DFT results

## Sc16NiGa6Al9 (space group Fm-3m)
DFT-r2SCAN results
E_form: -0.5 eV atom⁻¹

## MgCu2Ag (space group P3)
DFT-r2SCAN results
E_form: -0.1 eV atom⁻¹

## hexagonal TiCrGe (space group P-62m)
DFT-PBEsol results
E_form: -0.4 eV atom⁻¹

## orthorhombic SiO(SO3) (space group Pmc2_1)
r²SCAN+rVV10 results
E_form: -1.9 eV atom⁻¹